First-principles data

hexagonal Lu5Si3 [P6_3/mcm] by r²SCAN => calculated VBM–CBM gap 0.00 eV
orthorhombic Fe6Mn6Sc [Immm] by r²SCAN => calculated VBM–CBM gap 0.00 eV